{"compound": "Ni", "space_group": "Fm-3m", "system": "step along [011] on the (100) surface, unreconstructed, one layer high", "method": "RPBE on rescaled PBEsol geometries", "remark": "the same calculation in r2SCAN+rVV10 missed its lab check", "step formation energy per length (extrapolated to an isolated step from terraces 3.7 to 13.5 Å wide) [meV/Å]": 63.2}
{"compound": "CoSi2", "system": "close-packed B-type step (triangular microfacet) on the (111) surface, Fm-3m fluorite type, unreconstructed surface, step height of one layer", "method": "DFT (PBEsol)", "remark": "the same calculation in r2SCAN+rVV10 missed its lab check", "step formation energy per length (extrapolated to an isolated step from terraces 4.3 to 14.1 Å wide) [meV/Å]": 168.1}
{"compound": "Ir", "space_group": "Fm-3m", "system": "step along [001] on the (110) surface, unreconstructed, one layer high", "method": "RPBE on rescaled PBEsol geometries", "remark": "the same calculation in r2SCAN+rVV10 missed its lab check; not converged with the slab's thickness or the k-mesh", "step formation energy per length (extrapolated to an isolated step from terraces 4.1 to 14.9 Å wide) [meV/Å]": 61.5}